Computed values

Calculations on zinc silicon nitride(112̄0) (P3m1, trigonal) (slab thickness = 4.6 Å) with PET-MAD-S 1.6+D3(BJ) (machine-learned potential) yield a surface energy of 1.7 J/m2. With HSE06, we obtain for a neutral tellurium-site vacancy (site 1 of 6) in a sheet of Bi₃SbTe₆ (supercell size: 20 atoms) an ionization potential of 5.2 eV. With PBE+rVV10L, we obtain for S substituting for Se (site 3 of 4) in InGa3Se4 (P3m1) (1 in 16) a theoretical widest gap near the Fermi level of 0.534 eV and a theoretical gap between filled and empty levels of 0.534 eV. Calculations on TiSiGe(110) (F222, orthorhombic) (slab thickness = 4.2 Å) with optB88-vdW (remark: doubtful: it includes the strain energy of another functional's geometry) yield a surface energy of 1.7 J/m2. Calculations on Ga₃AlIn₂N₆(101̄0) (P31m, trigonal) (slab thickness = 14.8 Å) with PBEsol yield an electron affinity of 4.2 eV. Calculations on a two-dimensional crystal of arsenic trisulfide with HSE06@PBE yield a theoretical band gap of 2.8 eV. With LDA, we obtain for ordered Sc₀.₆Ga₀.₄N (C2/m, monoclinic) a static dielectric constant of 102. With r²SCAN, we obtain for ordered Sn₀.₂₅Si₀.₇₅ (I4̄2d, tetragonal) (remark: doubtful: it includes the strain energy of another functional's geometry) an energy of mixing from Sn and Si in the I41/amd structure of 111.4 meV/atom. Calculations on a neutral zinc-site vacancy (site 1 of 6) in ordered ZnSe₀.₅Te₀.₅ (Pm, monoclinic) (24-atom cell, μi = μi(pure element)) with PBEsol yield a formation energy of 2.4 eV. Calculations on the (010) surface of W4Mo (Fmmm) (8.9 Å film) with PBEsol yield a theoretical band gap of 0.0 eV. Calculations on ordered Ge₀.₅Si₀.₅O₂(010) (P2₁/c, monoclinic) (slab thickness = 8.6 Å) with HSE06@PBE yield a theoretical smallest direct gap of 4.854 eV. Calculations on a lithium substitutional on magnesium in magnesium oxide (F4̄3m, cubic) (1/16 substitution) with SCAN yield a net spin moment of the cell of 1 μB and a largest spin moment on one atom of 0.163 μB. Calculations on Cd substituting for Ga in MgSc2Ga2 (P4/mbm) (12.5% Cd) with PBEsol yield a lattice constant a of 7.196 Å, a lattice constant c of 3.827 Å, a mean distance from the doped site to its 9 nearest neighbours of 2.881 Å and a change in volume per atom of 1.816 %. Calculations on a two-dimensional crystal of Li₂ReCl₆ (R3̄, rhombohedral) (1-layer-thick film) with HSE06@PBE yield an electron affinity of 4.6 eV. Calculations on Fe2PtNi9 (P4/mmm) with PBEsol yield a density of states within about 0.4 eV of the Fermi level of 1.073 states/eV per atom, a spin polarisation near the Fermi level of -50.63 % and a largest spin moment on one atom of 2.805 μB. With AM05, we obtain for a neutral palladium-site vacancy in B2 AlPd (32-atom cell, Al-rich growth conditions) (remark: doubtful: it includes the strain energy of another functional's geometry) a formation energy of 0.2 eV. Calculations on a neutral Se vacancy (site 4 of 4) in WMo3S4Se4 (Cm) (24-atom cell) with HSE06@PBE yield a theoretical widest gap near the Fermi level of 0.582 eV and a theoretical gap between filled and empty levels of 0.582 eV. Calculations on the (010) surface of Pb3Sn2Se2Te3 (Imm2) (12.5 Å film) with LDA yield an ionization potential of 4.3 eV. With rev-vdW-DF2, we obtain for TiWRh₂(110) (P4/mmm, tetragonal) (slab thickness = 3.9 Å) a work function of 4.6 eV. Calculations on ordered PdSn₀.₅Ge₀.₅ (Pmn2₁, orthorhombic) with PBE yield a density of states within about 0.2 eV of the Fermi level of 0.234 states/eV per atom. With PBEsol, we obtain for the (100) surface of C49 TiSi2 (Cmcm) (5.3 Å film) a density of states within about 0.2 eV of the Fermi level of 0.846 states/eV per atom. With rev-vdW-DF2, we obtain for an arsenic substitutional on selenium in Janus SnSSe (P3m1, trigonal) (doped with 16.7% arsenic) a lattice constant a of 3.753 Å, a lattice constant c of 6.036 Å, a mean distance from the doped site to its 3 nearest neighbours of 2.747 Å and a change in volume per atom of -0.327 %. With PBE, we obtain for a neutral carbon-site vacancy (next to 4 Ti and 2 Zr) in ordered Zr₀.₅Ti₀.₅C (P4/mmm, tetragonal) (supercell size: 32 atoms) a density of states within about 0.4 eV of the Fermi level of 0.263 states/eV per atom. Calculations on a sheet of ZrSSe (P3m1) (2 layers) with HSE06@PBE yield a theoretical smallest direct gap of 2.259 eV. Calculations on RuNiAl2 (P4/mmm) with r²SCAN yield a density of states within about 0.2 eV of the Fermi level of 0.326 states/eV per atom and a mean Fermi velocity of 5.542 10⁵ m/s. Calculations on iron palladium(112̄0) (R3̄m, rhombohedral) (slab thickness = 5.3 Å) with MEAM (force field) yield a surface energy of 2.0 J/m2. With SevenNet-l3i5 (machine-learned potential), we obtain for AgCuAl₂O₄ (P6̄m2, hexagonal) a volume of 11 Å³/atom. With PBEsol, we obtain for hcp titanium(112̄0) (slab thickness = 10.3 Å) a work function of 2.6 eV. Experiment gives Ti (hcp, P63/mmc) a work function of 4.33 eV. With MACE-MPA-0 (machine-learned potential), we obtain for a neutral carbon-site vacancy (site 3 of 6) in TiSiC₂ (P3m1, trigonal) (36-atom cell, μi = μi(pure element)) a formation energy of 2.7 eV. With r²SCAN, we obtain for Cd₃SSe₂ (P3̄m1, trigonal) a lattice constant a of 3.970 Å and a lattice constant c of 9.726 Å. Calculations on an indium substitutional on silicon in zinc silicate-II (1/4 substitution) with r²SCAN yield a net spin moment of the cell of 1 μB and a largest spin moment on one atom of 0.128 μB. With PET-OMAD-S (machine-learned potential), we obtain for Zr substituting for Nb in delta′-NbN (P63/mmc) (1 in 18) a substitution energy of -1.2 eV.